| crystal | space group | system | theory | remark | γ_surf [J m-2] |
|---|---|---|---|---|---|
| RhPt3 intermetallic | I4/mmm | (100) slab, 7.8 Å slab | r2SCAN | - | 2.16 |
| V2CrMn intermetallic | Fm-3m | (110) slab, 6.1 Å slab | LDA | doubtful: it includes the strain energy of another functional's geometry | 3.68 |
| Hf2BN | Cmcm | (001) surface, 9.5 Å film | mBEEF | doubtful: it includes the strain energy of another functional's geometry | 2.57 |
| RhAsTe | P213 | (001) surface, 9.2 Å film | vdW-DF-cx | doubtful: it includes the strain energy of another functional's geometry | 1.24 |
| La2Cu2Ga intermetallic | P4/mbm | (101) slab, 7.0 Å slab | optB86b-vdW | doubtful: it includes the strain energy of another functional's geometry | 1.20 |
| platinum bismuth antimonide PtBiSb | P2_13 | (001) slab, 13.2 Å slab | GAM | doubtful: it includes the strain energy of another functional's geometry | 0.32 |
| Cu2FeAlO4 | P-3m1 | (10-10) surface, 9.8 Å film | r2SCAN | - | 0.87 |
| Al2SSe2 | Imm2 | (100) surface, 11.4 Å film | LDA | doubtful: it includes the strain energy of another functional's geometry | 0.57 |